DFT results

| Compound | Case | Method | Remark | Result |
|---|---|---|---|---|
| HfO2(-111) (monoclinic, hydroxylated, terminal OH 2.3/nm², bridging OH 2.3/nm²) | reaction Hf(NMe2)4 → Hf(NMe2)3* + NMe2* (Hf(NMe2)4 = tetrakis(dimethylamido)hafnium) at a full inhibitor layer of aniline (bound by aniline + OH* → C6H6N* + H2O; 4.6 per nm²), 1.31 nm² slab cell, gas phase at 10 Pa | transition-state theory on rev-vdW-DF2//r2SCAN+rVV10 | not checked against measurements; from a constrained structure, not a true saddle; the final products' energy is unknown; the inhibitors move aside, over an unknown barrier; with estimated vibrations | log10 of the net rate per site in s⁻¹ at 150 °C, ignoring competing reactions -149.7; log10 of the net rate per site in s⁻¹ at 250 °C, ignoring competing reactions -122.8; log10 of the net rate per site in s⁻¹ at 350 °C, ignoring competing reactions -104.5 |
| bare cubic TaN(100), distorted | reaction MoCl5 → MoCl4* + Cl* at a full inhibitor layer of pyridine (bound by pyridine → C5H4N* + ½ H2; 5.2 per nm²), less one molecule per cell,, 1.54 nm² cell, gas at 10 Pa | transition-state theory on optB88-vdW//r2SCAN+rVV10 | not checked against measurements; each molecule is taken to wait as the bound ion; from a constrained structure, not a true saddle; its electronic state is in doubt; the adsorbed precursor is ionized, so this holds only at about one per cell; the ideal slab's distortion is peculiar to this cell; the product can fall back, so it assumes a further step that takes 1 s; the top may be a constrained point on the way into the layer; with estimated vibrations | log10 of the net rate per site in s⁻¹ at 250 °C, ignoring competing reactions 0.3; log10 of the net rate per site in s⁻¹ at 400 °C, ignoring competing reactions -0.4; log10 of the net rate per site in s⁻¹ at 550 °C, ignoring competing reactions -1.1 |